Computed values

PBEsol gives the band of the wag of CH2 bonded to C and N (2 modes per cell) at the reacting site after the step O-H* + O-Hf(NEtMe)3* → (O)2Hf(NEtMe)2* + HNEtMe (earlier: Hf(NEtMe)4 binds at O-H and loses NEtMe as HNEtMe) on amorphous SiO2 surface with 4.1 OH groups per nm² (1.5 nm² per periodic cell) (remark: such values missed their lab check in r2SCAN+rVV10; one small patch, and a learned potential made the glass; the product may have lower forms) a harmonic wavenumber (intensity-weighted mean) of 1311 cm-1.
RPBE at r2SCAN's lattice predicts that the O_i–N_Si center in diamond cubic Si (charge -1, C1 symmetry, local vibrational mode: the 3rd highest of 4) has a harmonic wavenumber (64-site cell, one k-point) of 675 cm-1.
PBEsol predicts that the band of the bend of OH bonded to two Hf (the 3rd highest in wavenumber of 5 such; 3 modes per cell) on amorphous HfO2 surface with 6.7 OH groups per nm² (1.2 nm² per periodic cell) (remark: such values missed their lab check in r2SCAN+rVV10; one small patch, and a learned potential made the glass) has a harmonic wavenumber (intensity-weighted mean) of 777 cm-1.
r²SCAN predicts that C_i in beta-Si3N4 (space group P63/m) (charge +3, Cs symmetry, local vibrational mode: the 2nd highest of 3) has a harmonic wavenumber of 1218 cm-1, a harmonic wavenumber (¹³C in place of ¹²C at the defect's C) of 1189 cm-1 and a harmonic wavenumber (¹⁵N in place of ¹⁴N at an N 1.42 Å from the defect's C) of 1210 cm-1.